According to r2SCAN+rVV10, a 3-atom Nb cluster on Cu(100) (lowest flat-lying form) has a shortest Nb-Nb bond length in the cluster of 2.42 Å, a nearest-neighbor distance to a surface Cu atom of 2.52 Å, a sum of the Bader charges of the cluster atoms of 1.21 e, a net spin magnetisation of the cluster by Hirshfeld partitioning of 0.0 μ_B and a cluster–support adhesion energy, E$_{adh}$ (gas-phase cluster fixed in the adsorbed geometry as reference, positive for binding) of 8.54 eV.